Simulation summary

| crystal | symmetry | system | method | electron affinity χ [eV] |
|---|---|---|---|---|
| Ba₂CaB₂S₆(1 0 0) surface | C2/m, #12 | 5.0 Å thick layer | MS2 | 1.54 |
| Al₂Se₅ | C2/m, #12 | ultrathin sheet, 1L nanosheet | N12-SX | 3.43 |